Calculated properties

Within DFT (PBEsol), Si-site Mo at the coincidence heterointerface of CoSi2(111) (Si termination) with TaN(0001) (WC prototype, N termination) (Γ = 1/0.86 atoms/nm², 7:12 interface supercell, twisted by 10.9°, TaN lattice strained -2.2% and -2.2%) (remark: not checked against measurements; an idealized interface, with no sites tried inside the TaN; a lower structure may exist; the clean interface may be only metastable) is found to have a segregation energy from a substitutional site in bulk CoSi2 (negative if bound) (most stable site) of -0.82 eV.

Sb substituting for Si at the coincidence interface of Si-terminated CoSi2(111) with N-terminated wurtzite AlN(000-1) (substituting for Si 1.0 Å from the interface plane, one solute atom per 1.10 nm², matched at 9:13 surface cells, rotated by 13.9°, AlN strained by 0.7% and 0.7%) was studied in DFT (r2SCAN) (remark: not checked against measurements; an idealized interface, with no sites tried inside the AlN), where its segregation energy from a substitutional site in bulk CoSi2 (negative if bound) equals -0.20 eV.